Simulation summary

Na2O [Fm-3m], (111) surface, 12.8 Å film; HSE06@PBE; ionization energy: 4.35 eV
GaInAsSb [P3m1], (11-20) surface, 6.6 Å film; MS2 (remark: doubtful: it includes the strain energy of another functional's geometry); γ_surf: 0.52 J/m²
K2GeAs2 [C2/c], Se substituting for As, 1 in 12; DFT-PBEsol; computed largest eigenvalue gap in the neighborhood of the Fermi level: 0.526 eV; computed ε(lowest unoccupied) − ε(highest occupied): 0.000 eV
PbI2 [P42/mnm], (001) surface, 9.5 Å film; DFT-PBE; computed energy gap: 2.18 eV; vs measured: bulk PbI2 (P-3m1): band gap 2.3 eV
(001)-oriented ST12 germanium surface, 7.0 Å film, hydrogen-capped; HSE06@PBE; electron affinity (EA): 3.36 eV
(100)-oriented tetragonal Al3PAs2 surface [I-4m2, No. 119], 9.9 Å film; HSE06@PBE; computed smallest direct gap: 1.806 eV
HfZr2CN2 [P-3m1], neutral Hf-on-Zr antisite, 24-atom cell; DFT-PBEsol; density of states within about 0.4 eV of the Fermi energy: 0.289 states/eV per atom
beta-Si3N4 [P63/m], (0001) surface, 7.3 Å film; PBEsol+D3(BJ) (remark: doubtful: it includes the strain energy of another functional's geometry); γ_surf: 3.26 J/m²; vs measured: Si3N4 (phase not stated): mean surface energy 1.8 J/m² (powder, clean, not oxidised)